First-principles data

According to transition-state theory on HSE06-D3(BJ)//r2SCAN+rVV10, the etch step (*O)3Si(OH) + HCl(g) → (*O)3SiCl + H2O(g) (HCl replacing OH) on amorphous SiO₂ surface with 1.4 free OH/nm² (reacting Si initially has O nearest neighbors at 1.62, 1.64, 1.64 and 1.66 Å and loses its bond to the one at 1.62 Å, 1.45 nm² cell) (remark: r2SCAN+rVV10 missed its lab check on barriers; one patch of a glass that a learned potential made; one site of one small amorphous model; other bonds change too; the surface is metastable, as it has a lower form) has a common logarithm of the rate coefficient in s⁻¹ for crossing the barrier from the adsorbed state at 25 °C of -10.3, a common logarithm of the rate coefficient in s⁻¹ for crossing the barrier from the adsorbed state at 250 °C of -0.8 and a common logarithm of the rate coefficient in s⁻¹ for crossing the barrier from the adsorbed state at 600 °C of 4.3.